Simulation summary

formula  symmetry  case  functional  remark  result
monoclinic HfO2  P21/c  defect pair of a W-on-Hf substitution and a vacant Hf site, charge -3, spin 1/2, about C1 symmetry, nucleus: O with 1 W at 1.85 Å and 1 Hf at 2.01 Å, 1.85 Å from the atom with the most spin  r2SCAN on HSE06 geometries  in a test radical the isotropic part was over 25% off the all-electron value  ¹⁷O isotropic hyperfine coupling constant -4.90 MHz; ¹⁷O anisotropic hfi parameter (A∥ − a)/2 -12.0 MHz
α-cristobalite SiO2(101) with a single-silanol density of 4.9 nm⁻²  -  band of the O-H stretch of weakly hydrogen-bonded OH bonded to Si (the higher in wavenumber of 2 such; one mode per cell) at the reacting site after the step Hf-O-H* + AlMe3 → Hf-O-AlMe2* + CH4 (earlier: HfCl4 binds at O-H and loses Cl as HCl, then H2O replaces the grafted group's Cl with OH, releasing HCl (three times)), cell covering 1.6 square nanometres  GGA-PBEsol  such values missed their lab check in r2SCAN+rVV10; the product may have lower forms  harmonic vibrational frequency 3655 1/cm